Simulation summary

1. polar orthorhombic hafnium oxide (Pca2_1), carbon-on-oxygen substitution paired with a magnesium-on-hafnium substitution, q = +1, 3-coordinate O site, point group C1: PBEsol at r2SCAN's lattice mean C–O distance (defect C to 2 O neighbours) 1.396 Å
2. HfZrO4 (Pc), C on O's site next to Ti on Hf's site, polar orthorhombic phase, Hf and Zr in alternate (001) planes, charge +2, at a 3-fold site of O, C1 symmetry: RPBE at r2SCAN's lattice mean C–O distance (defect C to 2 O neighbours) 1.475 Å